First-principles data

| Compound | Space group | Method | Wulff shape elongation | Flatness of the Wulff construction | Surface area fraction of the dominant form on the equilibrium crystal shape [%] | Average surface energy γ$_{avg}$ of the Wulff particle [J/m²] | Energy of formation for a particle 5 nanometres in size [eV/atom] | ECS sphericity |
|---|---|---|---|---|---|---|---|---|
| Tl3BO3 | P63/m | r2SCAN | 1 | 1.13 | 52 | 0.18 | -1.424 | 0.91 |